First-principles data

Q: What does PET-OMat-S (machine-learned potential) give for PdBr2 (Pa-3)?
A: The bulk modulus is 59 GPa.

Q: What does PET-OMat-S (machine-learned potential) give for Mn$_5$W$_4$ (P$\bar{3}$m1, no. 164)?
A: The shear modulus (Hill average) is 82.24 GPa, the Young's modulus (Hill average) is 218.3 GPa, the elastic constant C11 is 333.5 GPa, the elastic constant C12 is 154.3 GPa, the elastic constant C13 is 143.8 GPa and the elastic constant C33 is 340.9 GPa.

Task: estimate the r2SCAN meta-GGA result for titanium nitride (P$\bar{6}$m2, no. 187) (with the lattice vectors of MoN).
Answer: bulk modulus 236 GPa
Experiment gives unstrained TiN (cubic, Fm-3m) a bulk modulus of 325 GPa.

Q: What does DFT (PBEsol) give for K$_4$Ag$_3$AuZr$_2$S$_8$ (C2, no. 5) (uniaxial strain ∥ [001]: +0.8%)?
A: The longest distance from S to its first shell of neighbours is 2.550 Å and the mean transverse strain is -0.259 %.

Q: What does r2SCAN meta-GGA give for Fe5In (P4/mmm)?
A: The density of states within about 0.2 eV of the Fermi level is 0.673 states/eV per atom, the spin polarisation near the Fermi level is -53.77 % and the largest spin moment on one atom is 2.811 μB.

Q: What does HSE03 give for PuGa$_3$ (Pm$\bar{3}$m, no. 221)?
A: The density of states within about 0.4 eV of the Fermi level is 0.612 states/eV per atom.

Q: What does WC give for Ca$_2$IrGaO$_6$ (C2/m, no. 12)?
A: The density of states within about 0.2 eV of the Fermi level is 0.542 states/eV per atom, the spin polarisation near the Fermi level is -37.12 % and the largest spin moment on one atom is 0.900 μB.

Q: What does PBEsol+DMFT give for HfTiVSe$_6$ (Cm, no. 8) (uniaxial strain ∥ [010]: +3%)?
A: The calculated band gap is 0.00 eV.